We ran DFT-PBEsol on a neutral Cu-on-P antisite (10-fold site) in Cs₃RbCu₂P₂ in Pm (32-atom cell, from the pure elements) and found that its formation energy is 3.4 eV.
We ran DFT-PBEsol on a neutral Pd-on-Pt antisite (site 4 of 5) in Pt₁₂Pd₃Ga in P4/mmm (32-atom cell, from the pure elements) and found that its formation energy is 0.0 eV.
When a neutral O vacancy defect (next to 2 Ge and 1 Sn) in HfSnGe₂O₈ in C2/m (36-atom cell, from the pure elements) is calculated with r2SCAN+rVV10 (remark: doubtful: it includes the strain energy of another functional's geometry), the formation energy is 4.5 eV.
When a neutral Mo-on-Cu antisite in TiMoCu in P4/nmm (24-atom cell, from the pure elements) is calculated with hybrid DFT (HSE06) (remark: doubtful: it includes the strain energy of another functional's geometry), the formation energy is 1.4 eV.